{"formula": "gaseous (1,5-cyclooctadiene)dimethylplatinum (PtMe2(cod))", "case": "Pt atom (bonded to 6 C), isolated molecule", "xc": "RPBE ΔSCF on r2SCAN+rVV10 geometries", "remark": "its lab check passed, but lacked some of these elements; less sure for a transition metal in a compound", "core-level Pt 4f7/2 binding-energy shift (relative to Pt bonded to 8 C in gaseous Pt(MeCp)Me3) [eV]": -0.73}
{"formula": "clean TiN(100)", "case": "Pt atom (bonded to 4 C, and to Ti of the surface) of intact adsorbed Pt(MeCp)Me3, surface coverage 0.86 nm⁻²", "xc": "PBEsol ΔSCF on r2SCAN+rVV10 geometries", "remark": "not checked against measurements; partly dissociated, with a bond stretched by over 18%; less sure for a transition metal in a compound", "core-level Pt 4f7/2 binding-energy shift (relative to Pt bonded to 8 C in gaseous Pt(MeCp)Me3, after adding the adsorbate-free surface's work function) [eV]": -3.36}
{"formula": "adsorbate-free Ru (0001) facet", "case": "Pt atom (bonded to 6 C, and to Ru of the surface) of intact adsorbed Pt(MeCp)Me3, surface coverage 0.99 nm⁻²", "xc": "r2SCAN ΔSCF on r2SCAN+rVV10 geometries", "remark": "not checked against measurements; partly dissociated, with a bond stretched by over 18%; at best metastable, as a reacted form is lower; less sure for a transition metal in a compound", "core-level Pt 4f7/2 binding-energy shift (relative to Pt bonded to 8 C in gaseous Pt(MeCp)Me3, after adding the adsorbate-free surface's work function) [eV]": -0.89, "initial-state part of the Pt 4f7/2 shift (relative to Pt bonded to 8 C in gaseous Pt(MeCp)Me3, after adding the adsorbate-free surface's work function) [eV]": 1.76, "final-state (screening) part of the Pt 4f7/2 shift (relative to Pt bonded to 8 C in gaseous Pt(MeCp)Me3, after adding the adsorbate-free surface's work function) [eV]": -2.65}
{"formula": "adsorbate-free W (110) facet", "case": "Pt atom (in C8H13Pt; bonded to 4 C, and to 4 W of the surface) of reacted Pt(MeCp)Me3 (split into C8H13Pt (on W) and CH3 (on W)), surface coverage 0.88 nm⁻²", "xc": "RPBE ΔSCF on r2SCAN+rVV10 geometries", "remark": "not checked against measurements; other products may be lower; less sure for a transition metal in a compound", "core-level Pt 4f7/2 binding-energy shift (relative to Pt bonded to 8 C in gaseous Pt(MeCp)Me3, after adding the adsorbate-free surface's work function) [eV]": -1.59}